Simulation summary

A surface Ta atom (bonded to 3 N, and to Cl of the adsorbate; level with the adsorbate-free surface's top heavy atom; one of 2 alike) beside reacted SiMe3Cl (split into C2H6Si (on Ta), CH3 (on Ta) and Cl (on Ta)) on bare θ-TaN(0001), ending in Ta (coverage 1.12 per nm²) was studied in PBEsol ΔSCF on r2SCAN+rVV10 geometries (remark: its lab check passed, but had no case like this; the surface is metastable, as it has a lower form; its calibration, in a metal, may not carry over; other products may be lower), where its Ta 4f7/2 BE (vs. EF, one-point calibration to experiment) equals 22.68 eV.